Simulation summary

Formula  Space group  Method  vL (polycrystal) [km/s]  vt (polycrystal) [km/s]  Elastic Debye temperature [K]
Hg2BeTe3  Cmc2_1  r2SCAN+rVV10, from the elastic constants  3.18  1.64  175
YInTe2  R-3m  r2SCAN, from the elastic constants  3.26  1.92  192
NaGe2N3  Cmc2_1  r2SCAN, from the elastic constants  7.47  4.23  606
Tl3AsS3  R3m  r2SCAN+rVV10, from the elastic constants  2.35  1.18  132